Computed values

otherwise H-terminated 3C-SiC(001)-(2×1) surface, reaction H2(g) + Cl* → H* + HCl(g) (exchange with a surface group; the two bonds swap partners) at a surface Si atom, a neighbouring Si bears H, 1.52 nm² cell by HSE06-D3(BJ)//r2SCAN+rVV10 (remark: not checked against measurements) → adsorption energy before reaction, E(adsorbed) − E(separated) -0.06 eV, overall reaction energy, from separated reactants to separated products 0.83 eV, reaction energy ΔE, separated reactants → adsorbed products (before desorption) 0.63 eV, energy required to desorb the gaseous product 0.20 eV
O vacancy near the a-SiO$_{2}$/monolayer-MoS$_{2}$ interface, 6.1 Å into the amorphous SiO2 from interface 1, at a site bonded to 2 Si by HSE06+D3(BJ) (remark: one site in one model; this method missed its lab check) → U_eff (q = +1) -0.55 eV
bixbyite In$_{2}$O$_{3}$, Ga–vacancy complex (Ga$_{In}$–V$_{In}$), charge -1, on the In site with 6 O at 2.13 to 2.23 Å, atom: In with 5 O at 2.05 to 2.22 Å, 3.4 Å from the defect by r2SCAN ΔSCF (remark: such values missed their lab check, which had only other elements) → In 3d XPS chemical shift vs. the equivalent site in the defect-free crystal -0.22 eV, In 3d binding energy minus its site-averaged value in the defect-free lattice -0.20 eV, initial-state contribution to the In 3d core-level shift relative to the same site in the perfect crystal -0.17 eV, ΔE$_{B}$(In 3d) due to final-state effects (vs. the same site in the pristine host) -0.05 eV
amorphous oxide of In and Zn in the atomic ratio 5:1, O atom (bonded to 3 In; 2.54 Å from the defect) at an O vacancy holding two H (charge +2; as one H on metal and a hydroxyl; the missing O was bonded to 3 In; nearest metals In at 1.9 Å, In at 2.2 Å, In at 2.7 Å, In at 3.1 Å and In at 3.3 Å) by r²SCAN (remark: such values missed their lab check; a learned potential made the glass) → NQCC C_Q for ¹⁷O 3.05 MHz, asymmetry parameter η of the electric field gradient tensor 0.34
I-doped ZnO (P63mc, 1.39% of O sites substituted, 5.9×10²⁰ cm⁻³), periodic array of neutral dopants, at the undoped r2SCAN lattice, no spin-orbit coupling by TASK on r2SCAN geometries (remark: not checked against measurements) → VBM energy of the doped crystal relative to the pristine VBM, after alignment at the host cores 0.008 eV, spectral weight P$_{Km}$(k) of the valence band edge state 95 %, VBM weight on I 0.4 %, change in CBM energy due to doping, with the host atom cores as reference -0.014 eV, Bloch spectral weight of the CB edge 97 %, I contribution to the conduction band minimum 0.7 %
antimony interstitial in amorphous La$_{2}$O$_{3}$, Fermi level at mid-gap by r²SCAN (remark: not checked against measurements; a learned potential made the glass) → stable charge state q 3 e
monoclinic HfO$_{2}$, Zr–Cu complex (Zr$_{Hf}$–Cu$_{i}$), charge +3, atom: Zr with 7 O at 2.04 to 2.32 Å, part of the defect by r2SCAN ΔSCF (remark: such values missed their lab check, which had only other elements) → Zr 3d core-level binding energy shift relative to substitutional Zr on the Hf site in charge state 0 0.74 eV, Zr 3d initial-state CLS vs. Zr_Hf (q = 0) 0.74 eV, final-state contribution to the Zr 3d core-level shift relative to Zr on the Hf site in charge state 0 0.00 eV
Mn at the hcp Ru Σ7(0001) twist boundary, substituting for Ru, 2.26 solute atoms per nm² by LDA + Landauer transport (remark: the same calculation in r2SCAN missed its lab check on pure metals' clean boundaries; the functionals differ widely on the added resistance; what a magnetic solute adds depends strongly on the functional; may not be converged) → spin-up areal resistance 1.28 fΩ m², spin-down specific resistance 1.39 fΩ m²
IrAl in Pm-3m, randomly placed F atoms on Ir sites, 6.1 per 100 lattice sites, or 12% of the Ir sites by GGA-PBEsol (remark: many defects may have changed form on relaxing; not fully relaxed) → root mean square deviation (RMSD) of atomic positions from the lattice sites 0.27 Å, maximum principal strain across cells, referenced to the volume-matched perfect crystal, with an uncertainty of up to 2 percentage points 0.7 %
Al$_{3}$Zr$_{4}$ in P6/mmm, hexagonal, O–vacancy complex (O$_{i}$–V$_{Zr}$), vacancy on the 2e Zr site by LAK + defect scattering theory (remark: not checked against measurements) → orientationally averaged specific residual resistivity (dilute limit) 51.2 μΩ cm per at.%
Al(CH3)2 adsorbed on Al/Ni-terminated NiAl(110) precovered with 2.4 dmap per nm², 1.64 nm² cell, dmap: 1-dimethylamino-2-propoxide by RPBE//rev-vdW-DF2 (remark: the same calculation in rev-vdW-DF2 missed its lab check on clean surfaces; the layer rearranges into a higher form than its reference, and a lower one may exist; the layer has a lower arrangement that the search missed) → reaction energy of formation from solid aluminum, gaseous CH$_{4}$ and gaseous H$_{2}$ 0.77 eV
amorphous oxide of In and Ga in the atomic ratio 1:5, O atom (bonded to 3 Ga at 1.90 to 2.00 Å), defect-free, quenched sample 4 by HSE06 on r2SCAN geometries (remark: such values missed their lab check; a learned potential made the glass) → NQCC C_Q for ¹⁷O 3.64 MHz